Computed values

CoSn (P21/m), on the lattice of AuSn | PBEsol (remark: without LO-TO splitting) | highest optical phonon frequency at Γ 227 cm^-1